Simulation summary

We ran RPBE ΔSCF on r2SCAN+rVV10 geometries on an F atom (bonded to S; one of 2 alike) of intact adsorbed SF4 on (2×2)-O/Ru(0001) (0.25 ML, hcp hollow) (coverage 0.99 per nm²) (remark: not checked against measurements; at best metastable, as a reacted form is lower; a bond of the surface opens) and found that its core-level F 1s binding-energy shift (relative to F bonded to S in gaseous SF4, F-S 1.56 Å, after adding the adsorbate-free surface's work function) is -5.01 eV.
We ran PBEsol ΔSCF on r2SCAN+rVV10 geometries on an F atom (bonded to Si; accepting an H bond from O) of intact adsorbed SiF2 on amorphous HfO₂ with a surface OH density of 6.7 nm⁻² (coverage 0.84 per nm²) (remark: not checked against measurements; one small patch, and a learned potential made the glass) and found that its core-level F 1s binding-energy shift (relative to F bonded to Si in gaseous SiF2) is -2.87 eV.
We ran HSE06 ΔSCF on r2SCAN+rVV10 geometries on an F atom (in F3W; bonded to W; one of 2 alike) of the adsorbed product of the step WF5* → WF4* + F* (earlier: WF6 dissociates at its bond to F) on bare β-Si3N4(0001) (coverage 0.67 per nm²) (remark: not checked against measurements; the surface is metastable, as it has a lower form; the product may have lower forms; less sure, as electrons probably drifted into a level that the hole pulls down) and found that its core-level F 1s binding-energy shift (relative to F bonded to W in gaseous WF6) is -3.71 eV.
We ran HSE06 ΔSCF on r2SCAN+rVV10 geometries on an F atom (bonded to C; F-C 1.37 Å; one of 4 alike) of intact adsorbed hexafluorobutadiene on bare GaAs(110) (coverage 0.74 per nm²) (remark: not checked against measurements) and found that its core-level F 1s binding-energy shift (relative to F bonded to C in gaseous C4F6, a mean over 4 such atoms) is -2.68 eV.
When Cd on Ga's site next to F on N's site in wurtzite GaN (space group P63mc) (charge -1, atom: F with 2 Ga at 1.88 to 2.03 Å and 1 Cd at 2.24 Å, part of the defect) is calculated with r2SCAN ΔSCF (remark: such values missed their lab check, which had only other elements), the core-level F 1s binding-energy shift (relative to F on N's site at charge +2) is -2.54 eV, the initial-state part of the F 1s shift (relative to F on N's site at charge +2) is -2.74 eV and the final-state (screening) part of the F 1s shift (relative to F on N's site at charge +2) is 0.20 eV.
When an F atom (bonded to C; one of 6 alike) of intact adsorbed hexafluoroacetylacetone (enol) on F-terminated amorphous Al₂O₃ (7.2 F nm⁻²) (coverage 0.90 per nm²) is calculated with r2SCAN ΔSCF on r2SCAN+rVV10 geometries (remark: not checked against measurements; one small patch, and a learned potential made the glass; the surface is metastable, as it has a lower form), the core-level F 1s binding-energy shift (relative to F bonded to C in gaseous Hhfac, a mean over 6 such atoms) is 0.21 eV, the initial-state part of the F 1s shift (relative to F bonded to C in gaseous Hhfac, a mean over 6 such atoms) is 0.79 eV and the final-state (screening) part of the F 1s shift (relative to F bonded to C in gaseous Hhfac, a mean over 6 such atoms) is -0.58 eV.
We ran HSE06 ΔSCF on r2SCAN geometries on the F–La complex (Fᵢ–La_Ca) in fluorite calcium fluoride (charge 0, atom: F with 1 La at 2.42 Å, 8 F at 2.46 to 2.57 Å and 5 Ca at 2.67 to 2.80 Å, part of the defect) (remark: such values missed their lab check, which had only other elements) and found that its core-level F 1s binding-energy shift (relative to the perfect crystal) is -1.36 eV.
We ran r2SCAN ΔSCF on r2SCAN+rVV10 geometries on an F atom (bonded to Ta; one of 3 alike) of intact adsorbed TaF5 on bare Rh(111) (coverage 1.01 per nm²) (remark: not checked against measurements) and found that its core-level F 1s binding-energy shift (relative to F bonded to Ta in gaseous TaF5, a mean over 5 such atoms, after adding the adsorbate-free surface's work function) is -3.58 eV, its initial-state part of the F 1s shift (relative to F bonded to Ta in gaseous TaF5, a mean over 5 such atoms, after adding the adsorbate-free surface's work function) is -0.96 eV and its final-state (screening) part of the F 1s shift (relative to F bonded to Ta in gaseous TaF5, a mean over 5 such atoms, after adding the adsorbate-free surface's work function) is -2.62 eV.